formula & case & functional & remark & result \\
\hline
amorphous In-Ga-Zn oxide (In:Ga:Zn = 10:1:1) & O atom (bonded to 2 In and 1 Zn; 3.81 Å from the defect) at an O vacancy with one H 2.5 Å away (charge -1; as H on metal; the missing O was bonded to 2 In and 1 Ga; the metals nearest to the vacant site are In at 1.4 Å, Ga at 1.6 Å, In at 2.2 Å, In at 3.2 Å and In at 3.5 Å) & r²SCAN & not checked against measurements; a learned potential made the glass; metals trap two of the electrons, and in HSE06 such forms are almost never as stable as charge +1; without the cell's charged background, about 0.2 eV higher per unit of positive charge; with the core hole its sign may differ & O 1s BE shift (initial state only) vs. mean O BE of the defect-free film -0.58 eV; O 1s binding energy shift without final-state effects, relative to the same atom in the absence of the defect 0.07 eV \\
ferroelectric Pca2_1 HfO2(111) film sandwiched between Ru(0001) electrodes under short-circuit conditions & 6 cation planes thick, hcp Ru strained to fit the film, abrupt single-domain model, polarization counted from cubic fluorite, with 1/2 O added and 1/2 H added for each outermost cation at its top interface, polarized away from the top interface, planes counted from the interface that the polarization points away from & r²SCAN+rVV10 & not checked against measurements & average Bader charge of the cations in cation plane 1 2.64 e; average Bader charge of the cations in cation plane 2 2.66 e; average Bader charge of the cations in cation plane 3 2.66 e; average Bader charge of the cations in cation plane 4 2.66 e; average Bader charge of the cations in cation plane 5 2.66 e; average Bader charge of the cations in cation plane 6 2.52 e \\